DFT results

According to DFT (r2SCAN), an O atom (bonded to 2 Ga and 1 Zn; 2.70 Å from the defect) at interstitial H (charge +1; as a hydroxyl; nearest metals Zn at 2.4 Å, Zn at 2.5 Å, In at 2.7 Å, Ga at 2.7 Å and Zn at 2.8 Å) in amorphous InGaZnO4 (cooled at 3 K/ps) (remark: not checked against measurements; a learned potential made the glass; includes a lasting rearrangement of the glass; without the cell's charged background, about 0.2 eV higher per unit of positive charge; with the core hole its sign may differ) has an initial-state O 1s binding energy relative to the average for oxygen in the defect-free film of 0.07 eV and an initial-state O 1s core-level shift (CLS) from the same atom's binding energy in the pristine structure of 0.03 eV.